First-principles data

Calculations on the reaction B-O-H* + ZnEt2 → B-O-ZnEt* + C2H6 (next cycle's ligand exchange; following O-H* + BCl3 → O-BCl2* + HCl and then O-BCl2* + H2O → O-BCl(OH)* + HCl and then O-BCl(OH)* + H2O → O-B(OH)2* + HCl; the grafted B is bonded to one O of the surface) on α-cristobalite SiO2(101) with 4.9 single silanols per nm² (1.63 nm² cell) with HSE06-D3(BJ)//r²SCAN+rVV10 yield a lowest unoccupied level of the slab (after the step, with any gaseous product gone, relative to vacuum) of -1.36 eV.